PdAg2Zn9 (space group P-1) was studied in r²SCAN, where its mean atoms-in-molecules (AIM) charge on Pd equals -0.60 e, its mean atoms-in-molecules (AIM) charge on Ag equals -0.34 e and its mean atoms-in-molecules (AIM) charge on Zn equals 0.14 e.

Within r²SCAN+rVV10 shifted to the HSE06 gap, I2Cl (space group C2, no. 5) is found to have a long-wavelength refractive index of 2.53, an electronic contribution to the dielectric constant of 6.39, a RI at 589 nm of 3.00, a double refraction at long wavelengths of 1.049, a birefringence Δn at 589 nm of 1.583 and a direct absorption onset at α = 1 μm⁻¹ of 2.43 eV.

Sc4RhPd2Zn (space group R-3m) was studied in r²SCAN, where its Vzz(Rh) equals 0.53 ×10²¹ V/m², its Rh quadrupolar asymmetry parameter ηQ equals 0.00, its Vzz(Pd) equals -0.76 ×10²¹ V/m², its Pd quadrupolar asymmetry parameter ηQ equals 0.00, its abs(CQ) for Pd equals 12.2 MHz and its highest ν_NQR(Pd) equals 3.65 MHz.

Within r²SCAN+SOC, Ba2GeO4 (space group P21/m, no. 11) is found to have a valence-band spin splitting Δv of 0.00 meV, a linear-in-k valence-band spin-splitting parameter of 0.00 eV Å, a SOC-induced conduction-band spin splitting of 0.00 meV and a conduction-band spin-splitting coefficient α of 0.00 eV Å.